Simulation summary

| formula | symmetry | system | theory | mean atomic volume [A^3/atom] |
|---|---|---|---|---|
| Pb4SnSe5 | I4/mmm | +1% biaxial strain in the (001) plane | LAK | 32 |
| ordered Sc0.5Al0.5N | P-4m2, tetragonal | - | PBEsol | 12 |